DFT results

crystal & symmetry & case & functional & remark & result \\
\hline
Cr(CO)$_6$ adsorbed at the hydroxylated (001) surface of anatase TiO$_2$, with a terminal OH density of 4.7 nm⁻² & - & adsorbed without dissociation, 0.78/nm² & rev-vdW-DF2//r2SCAN+rVV10 & not checked against measurements; the real surface's reconstruction is left out & adsorption energy, negative when adsorption is favourable -0.42 eV \\
amorphous In-Ga-Zn oxide (In:Ga:Zn = 2:1:1) & - & 12 O atoms (those within 4 Å of the defect) at interstitial H (charge -1; as H on metal; nearest metals Ga at 1.6 Å, Zn at 2.4 Å, In at 2.7 Å, In at 3.3 Å and In at 3.3 Å) & r²SCAN & not checked against measurements; a learned potential made the glass; usually not the lowest form at this charge; without the cell's charged background, about 0.2 eV higher per unit of positive charge & mean initial-state chemical shift in O 1s binding energy with respect to the same sites in the defect-free host -0.20 eV \\
diamond cubic Si & Fd-3m & N on Si's site next to a vacancy of Si, charge +1, atom: N with 3 Si at 1.84 Å, part of the defect & HSE06 ΔSCF on r2SCAN geometries & such values missed their lab check; one k-point can split like atoms by about 0.3 eV & ΔE$_B$(N 1s) relative to N_Si (q = -1) 0.85 eV \\
gas-phase ligand exchange between AlF$_3$ and AlH(CH$_3$)$_2$ to form AlHF$_2$ and Al(CH$_3$)$_2$F & - & - & PW6B95-D3(BJ)//ωB97X-D3(BJ) & not checked against measurements & H(products) − H(reactants) at 298 K -32.8 kJ mol⁻¹ \\
a-InGaZnO (In:Ga:Zn = 10:1:1) & - & O atom (bonded to 2 In and 1 Ga; 3.81 Å from the defect) at an O vacancy holding one H (charge +1; as H on metal; the missing O was bonded to 3 In; nearest metals In at 1.9 Å, In at 2.2 Å, In at 2.8 Å, In at 3.3 Å and In at 3.6 Å) & LAK on r2SCAN geometries & such values missed their lab check; a learned potential made the glass & electric quadrupole coupling constant C_Q of the O-17 nucleus 4.49 MHz \\
CH$_3$CC(ads) on nitrogen-terminated ε-TaN(10$\bar{1}$1) & - & - & rev-vdW-DF2 & this method missed its lab check & formation energy (reference species: CH$_4$(g), H$_2$(g)) 2.26 eV \\
dried amorphous SiO$_2$ substrate with exposed, strained silicon sites and 1.4 × 10¹⁴ free OH groups per cm² & - & O atom (bonded to H and C) of intact adsorbed HCOOH, 0.69 nm⁻² coverage & r2SCAN ΔSCF on r2SCAN+rVV10 geometries & its lab check passed, but had no case like this; one small patch, and a learned potential made the glass; the surface is metastable, as it has a lower form; at best metastable, as a reacted form is lower; less sure, as electrons probably drifted into a level that the hole pulls down & O 1s XPS binding energy referred to the vacuum level of the surface before adsorption and calibrated to a single measured peak 542.60 eV; O 1s core-level shift with respect to the substrate line 4.43 eV; screening component of the substrate-referenced oxygen 1s binding-energy shift 0.71 eV \\
individual Ru ad-atom on Ru(0001) whose topmost layer has one in four atoms replaced by Ir & - & - & GGA-PBEsol & the same calculation in r2SCAN+rVV10 missed its lab check on metal adatoms; functionals disagree on its spin; the added element's arrangement is assumed & E$_{ads}$ (vs. isolated atom, negative = bound) -6.100 eV \\
two-atom system of uncharged Os and Bi in free space & - & lowest-lying state found, measured from the free-atom dissociation limit & scalar-relativistic MP2 & not checked against measurements; lacks spin-orbit coupling, which matters here & energy relative to the separated atoms at R = 2.2 Å -1.674 eV; energy relative to the separated atoms at R = 2.4 Å -1.569 eV \\
perovskite CaTiO3 with 2 Nb for Ti and 1 Ca vacancy in 8 formula units & - & lowest arrangement found, stress-free, space group P1 & GGA-PBEsol & not checked against measurements & minimum Γ-point optical phonon wavenumber (39-atom cell, without LO/TO splitting) 86 cm^-1; frequency of the highest zone-center optical mode (39 atoms per cell, no LO/TO splitting) 838 cm^-1 \\
the gas-phase reaction InH2Br → InHBr + H & - & - & r2SCAN-D4//PBE0-D3(BJ) & not checked against measurements & enthalpy of bond dissociation at 298 K 274.9 kJ mol⁻¹ \\
ScRh$_3$C & Pm$\bar{3}$m, #221 & geometry optimized at the r²SCAN level & r²SCAN & its Fermi surface is small, so slight doping could change this greatly & ⟨v$_F$⟩ 3.36 ×10⁵ m/s \\
an O vacancy near the interface of amorphous SiO2 on amorphous InGaZnO4 (model 2) & - & 0.5 Å into the amorphous SiO2 from interface 2 & TASK & one site in one model; shallow levels aren't counted; includes a wider rearrangement of the stack & lowest-formation-energy charge state with the Fermi level at the valence band edge of amorphous InGaZnO$_4$ 2 e; stable charge state with the Fermi level at the conduction band minimum of a-InGaZnO$_4$ 0.00 e \\
pair of neutral Ir atoms in vacuum & - & lowest-lying state found, unrestricted orbitals & scalar-relativistic r2SCAN & - & expectation value of the S² operator with the atoms 1 Å apart 2.49; expectation value of the S² operator with the atoms 1.1 Å apart 2.01; expectation value of the S² operator with the atoms 1.2 Å apart 0.00; expectation value of the S² operator with the atoms 1.3 Å apart 0.00; expectation value of the S² operator with the atoms 1.4 Å apart 0.00; expectation value of the S² operator with the atoms 1.5 Å apart 0.00 \\
hydroxylated (0001) surface of wurtzite-type ZnO, bearing 5.6 bridging OH groups per square nanometre & - & reaction O-H* + SnI4 → O-SnI3* + HI (first ligand exchange), slab model with a 1.08 nm² lateral cell & r2SCAN+rVV10 & this method missed its lab check on barriers; the polar slab has an unscreened field & E$_a$ (relative to an intermediate) 2.43 eV; saddle-point energy relative to the separated reactants -1.09 eV; reverse activation energy from an intermediate 0.96 eV; energetic span of the reaction path, desorption included (largest rise from any state to a later one) 2.44 eV \\
Sr/Zr co-substituted GaN in the layered hexagonal phase, kept flat, with cation-site fractions of 8.33% and 8.33%, respectively & - & no applied stress, one SQS realization with cell contents Ga$_{40}$Sr$_4$Zr$_4$N$_{48}$ & r²SCAN & not checked against measurements & a lattice parameter 3.419 Å; unit-cell dimension along the c axis 4.799 Å \\
lutetium-doped ZrO$_2$ in the polar Pca2_1 phase, Lu on 6.25% of cation sites with compensating V_O on 1.56% of O sites & - & (001) thin film under -2% epitaxial strain, equal biaxial, one Zr$_{30}$Lu$_2$O$_{63}$ SQS supercell, single-domain, Cartesian 1 along the longest lattice vector of the polar cell, 3 along +P with fluorite as the zero of polarization & DFT-LDA & not checked against measurements & piezoelectric stress constant e31 -0.05 C/m²; piezoelectric stress constant e32 -1.84 C/m²; piezoelectric stress constant e15 0.09 C/m²; piezoelectric stress constant e24 0.93 C/m² \\
gaseous GaH2Br⁺ & - & doublet, cation of: bromodihydridogallium & ωB97X-D3(BJ) & - & r(Ga-H) (center to ligand) 1.529 Å; d(Ga–Br) 2.523 Å; θ_Br-Ga-H 102 degrees; hydrogen–gallium–hydrogen angle 156 degrees \\
Ca$_3$Ti$_2$O$_7$ in the Ruddlesden-Popper structure & - & (001) film at -2% biaxial strain, space group Cmc21, the ideal Ruddlesden-Popper cell's axes a ≤ b & DFT-LDA & not checked against measurements & polar displacement parallel to a averaged over titanium sites 0.016 Å; average polar displacement of Ti along b 0.016 Å; mean Ti polar displacement along the c axis 0.000 Å \\
an isolated pair of neutral N and Lu atoms & - & lowest electronic state found, relative to the separate atoms & scalar-relativistic MP2 & not checked against measurements & energy relative to the separated atoms at R = 0.6 Å 406.9 eV; energy relative to the separated atoms at R = 0.7 Å 228.0 eV; energy relative to the separated atoms at R = 0.8 Å 127.3 eV; energy relative to the separated atoms at R = 0.9 Å 71.03 eV; energy relative to the separated atoms at R = 1.3 Å 4.813 eV; energy relative to the separated atoms at R = 1.5 Å -1.940 eV \\
CaZnPb & P6$_3$/mmc, #194 & geometry optimized at the r²SCAN level & LAK & - & ⟨v$_F$⟩ 6.51 ×10⁵ m/s \\
gaseous Zr(OH)3 & - & name: trihydroxozirconium & ωB97X-D3(BJ) & - & r(Zr-O) (center to ligand) 1.936 Å; oxygen–zirconium–oxygen angle 120 degrees \\
dissociation of adsorbed Cu(CH$_3$CH(CH$_2$)CH$_3$) into adsorbed Cu and adsorbed CH$_3$CH(CH$_2$)CH$_3$ on Al-terminated θ-CuAl$_2$(001) & - & - & rev-vdW-DF2 & this method puts whole depositions too far uphill; the surface itself rearranges & reaction energy at infinite separation of the adsorbed species -0.07 eV \\
a-InGaZnO (In:Ga:Zn = 3:1:1) & - & In atom (with a share of the trapped electrons; neighbours O at 2.13, 2.14, 2.34 and 2.39 Å; nearest metal Ga at 2.68 Å; 1.66 Å from the defect) at an O vacancy (charge 0; the missing O was bonded to 1 In and 2 Ga; nearest metals Ga at 1.6 Å, In at 1.7 Å, Ga at 2.4 Å, Zn at 2.6 Å and In at 3.4 Å) & r2SCAN ΔSCF & not checked against measurements; a learned potential made the glass & In 3d core-level binding energy shift relative to the In average in the defect-free film -0.28 eV \\
GaAs & - & vacancy–N defect pair (V$_{Ga}$–N$_{As}$), charge -2, spin 1/2, about C1 symmetry, nucleus: As with 3 Ga at 2.44 to 2.47 Å, with the most spin & HSE & the isotropic part lacks core polarization; in a test radical the isotropic part was over 25% off the all-electron value & principal HFCC A(⁷⁵As), smallest in magnitude 330 MHz; principal HFCC A(⁷⁵As), intermediate in magnitude 334 MHz; ⁷⁵As A-tensor principal value A$_3$ (ordered by increasing magnitude) 656 MHz \\
Al$_3$Sc & Pm$\bar{3}$m, #221 & freestanding 0.55-nm-diameter nanowire oriented along the [110] direction, 8-atom Al$_6$Sc$_2$ repeat unit, axial transport at 300 K & RPBE on rescaled r2SCAN geometries & not checked against measurements & Sharvin conductance 4.07 G₀; ballistic conductance per unit cross-sectional area 1.30 ×10¹⁵ S/m²; ballistic G/A as a fraction of the bulk value 2.32; σ/σ$_{bulk}$ (same constant τ) 1.75 \\
a-InGaZnO (In:Ga:Zn = 3:1:2) & - & In atom (with a share of the trapped electrons; neighbours O at 2.15, 2.21, 2.21 and 2.25 Å; nearest metal In at 3.01 Å; 1.31 Å from the defect) at an O vacancy (charge 0; the missing O was bonded to 3 In; nearest metals In at 1.3 Å, In at 1.9 Å, In at 2.6 Å, In at 3.6 Å and Zn at 3.8 Å) & r²SCAN & not checked against measurements; a learned potential made the glass; with the core hole its sign may differ & In 1s BE shift (initial state only) vs. mean In BE of the defect-free film 0.29 eV; initial-state contribution to the In 1s binding energy shift, referenced to the same atom with no defect present 0.95 eV \\
O vacancy in amorphous In–Ga–Zn–O with a cation ratio In:Ga:Zn of 5:1:3 & - & simulation cell of 168 atoms, sample ID 5, Fermi level at the conduction band bottom, energies vs. ½O$_2$ & HSE06 (relaxed in HSE06) & a learned potential made the glass; not checked against measurements & E$_f$ at the most stable site (q = +2) 1.57 eV \\
low-density amorphous InGaZnO$_4$ (5.53 g/cm³) & - & Ga atom (neighbours O at 1.79, 1.85, 1.85 and 1.91 Å; nearest metal Ga at 3.13 Å; 4.39 Å from the defect) at an O vacancy (charge +1; the missing O was bonded to 1 In and 2 Ga; nearest metals Ga at 1.7 Å, In at 1.8 Å, Ga at 2.5 Å, Zn at 3.4 Å and In at 3.4 Å) & HSE06 on r2SCAN geometries & not checked against measurements; a learned potential made the glass; this method's Ga and In couplings were 30 to 70% too small in two measured radicals; the isotropic part lacks core polarization; this form is never the stable one in HSE06 & ⁶⁹Ga isotropic hyperfine coupling constant 52.3 MHz; smallest-magnitude principal value of the ⁶⁹Ga hyperfine tensor 49.4 MHz; ⁶⁹Ga HFC tensor principal value of intermediate magnitude 49.8 MHz; largest-magnitude ⁶⁹Ga A-tensor principal component 57.8 MHz \\
gaseous chlorosilane (SiH3Cl) & - & Cl atom (bonded to Si), isolated molecule & RPBE ΔSCF on r2SCAN+rVV10 geometries & - & Cl 2p3/2 BE (vs. E$_{vac}$, one-point calibration to experiment) 206.22 eV; Cl 2p3/2 XPS chemical shift referenced to the Cl atom bonded to H in the free HCl molecule -1.17 eV \\
In$_2$S$_3$ monolayer (α-In$_2$Se$_3$ prototype) & - & in a form with sixfold metals and the middle anion moved along a lattice vector, on the polar form's lattice & r2SCAN+rVV10 & not checked against measurements & ΔE$_{tot}$ w.r.t. the polar polymorph -25.47 meV per 5-atom cell \\
Sn impurity at the bcc Mo Σ5 (310)[001] symmetric tilt GB & - & substitutional at Mo site, 1.27 solute atoms/nm² & PBEsol + Landauer transport & the same calculation in r2SCAN missed its lab check on pure metals' clean boundaries; may not be converged & excess specific resistance relative to the clean boundary 0.179 fΩ m²; ASR (area-specific resistance) 0.816 fΩ m²; average reflection probability R 50.8 %; Landauer conductance divided by cross-sectional area 0.6225 ×10¹⁵ S/m² \\